formula	symmetry	case	functional	remark	result
orthorhombic CdBeTe2	Pmc21	(010) surface plane, Te-terminated, with Be beneath, from the bulk band edges	HSE06	-	E_vac − E_CBM 3.3 eV
monoclinic Mg2ZnTe3	Cc	Li_Zn	r2SCAN+rVV10 with HSE06 band edges	further charges may be stable	ZPL position for electron capture by a center of charge 0 2.47 eV